According to rVV10, ScGe₂SbTe₅ (space group P3m1) has a length of lattice vector a of 4.284 angstrom, a c of 17.28 angstrom, a D_calc of 5.743 g/cm^3, a mean NN distance of 2.963 angstrom and a mean separation ⟨d⟩ between germanium and its 6 closest neighbors of 3.058 angstrom. At the DFT-PBEsol level, IrCuAl₂ (space group P4/mmm) shows a length of lattice vector a of 2.965 angstrom, a c of 5.979 angstrom, a D_calc of 9.783 g/cm^3, a mean NN distance of 2.567 angstrom and a minimum atomic pair distance r_min of 2.559 angstrom. At the DFT-r2SCAN level, the point defect C_N (site 4 of 8) in ordered Ge₁.₅Si₁.₅N₄ (space group Pm) (1 in 16) shows a length of lattice vector a of 7.830 angstrom, a cell parameter along the b axis of 3.009 angstrom, a c of 7.897 angstrom, a mean dopant–neighbour distance over the 3 closest atoms of 1.851 angstrom and a volumetric strain based on volume per atom of 1.131 %. At the DFT-r2SCAN level, Hf substituting for La in CaCu5-type LaCu5 (space group P6/mmm) (25% Hf) shows a length of lattice vector a of 5.050 angstrom, a c of 4.080 angstrom, a mean dopant–neighbour distance over the 18 closest atoms of 3.065 angstrom and a volumetric strain based on volume per atom of -3.611 %. According to DFT-PBE, ordered Cd₀.₅Zn₀.₅Ga₂O₄ (space group C2/m) has a length of lattice vector a of 10.41 angstrom, a cell parameter along the b axis of 6.151 angstrom, a c of 5.995 angstrom, a D_calc of 6.114 g/cm^3, a mean NN distance of 1.961 angstrom and a β (conventional cell) of 124.2 °. According to DFT-PBE, the point defect Pb_Na (site 2 of 2) in ordered NaTa₀.₅Nb₀.₅O₃ (space group R3) (1 in 6) has a length of lattice vector a of 5.605 angstrom, a c of 13.80 angstrom, a mean dopant–neighbour distance over the 6 closest atoms of 2.693 angstrom and a volumetric strain based on volume per atom of 2.029 %. According to DFT-PBE, TaNbO₅ (space group Pm) has a length of lattice vector a of 3.867 angstrom, a cell parameter along the b axis of 3.881 angstrom and a c of 6.840 angstrom. At the DFT-r2SCAN level, ordered Ga₀.₆Al₀.₄P₀.₆As₀.₄ (space group Cm) shows a length of lattice vector a of 12.99 angstrom, a cell parameter along the b axis of 3.922 angstrom, a c of 9.600 angstrom and a β (conventional cell) of 119.5 °. At the r2SCAN+D3(BJ) level, the point defect In_Sn in alpha-SnO (6.25% In) shows a length of lattice vector a of 3.779 angstrom, a c of 4.740 angstrom, a mean dopant–neighbour distance over the 4 closest atoms of 2.324 angstrom and a volumetric strain based on volume per atom of -1.783 %. According to DFT-PBEsol, ZrPtGe2 (space group Pmn21) has a length of lattice vector a of 4.075 angstrom, a cell parameter along the b axis of 6.189 angstrom and a c of 5.512 angstrom. At the PBE+D3(BJ) level, Sn₃S₂Se₄ (space group C2/m) shows a length of lattice vector a of 13.57 angstrom, a cell parameter along the b axis of 3.781 angstrom, a c of 8.866 angstrom, a D_calc of 5.535 g/cm^3, a mean NN distance of 2.647 angstrom and a β (conventional cell) of 103.8 °. At the DFT-PBEsol level, the point defect Ga_Cd (next to 3 Se and 1 Te) in Cd₃Hg₃Se₂Te₄ (space group P3m1) (1 in 9) shows a length of lattice vector a of 4.509 angstrom, a c of 21.95 angstrom, a mean dopant–neighbour distance over the 4 closest atoms of 2.632 angstrom and a volumetric strain based on volume per atom of -0.240 %. According to DFT-PBEsol, Fe₂Co₃Ni₃ (space group Pmmm) has a length of lattice vector a of 3.472 angstrom, a cell parameter along the b axis of 3.479 angstrom and a c of 7.013 angstrom. At the DFT-PBE level, Li₄AgCl₅ (space group R3̄m) shows a length of lattice vector a of 3.692 angstrom and a c of 46.10 angstrom. According to DFT-PBE, the point defect Sn_Bi in a sheet of BiSbTe₃ (1 in 4) has a length of lattice vector a of 4.358 angstrom, a cell parameter along the b axis of 7.538 angstrom, a thickness t measured between outermost atomic centres of 7.524 angstrom, a mean dopant–neighbour distance over the 6 closest atoms of 3.123 angstrom and a relative variation of the area per atom of -0.675 %. At the DFT-PBE level, the point defect Cu_Ir in IrPd₂ (space group P3̄m1) (1 in 9) shows a length of lattice vector a of 2.762 angstrom, a c of 6.757 angstrom, a mean dopant–neighbour distance over the 12 closest atoms of 2.749 angstrom and a volumetric strain based on volume per atom of -0.371 %.